A free-standing 1.19 nm thick (0001) film of Co (P63/mmc) (6 atomic layers, with 9.6 F atoms/nm² adsorbed in an ordered layer on the top face) was studied in RPBE on rescaled PBEsol geometries, where its maximum magnetic moment per atomic site equals 1.96 μ_B, its min. on-site moment μ<sub>min</sub> (negative if antiparallel to μ<sub>max</sub>) equals 0.13 μ_B and its net total of the atom-resolved magnetic moments (13-atom cell) equals 20.82 μ_B.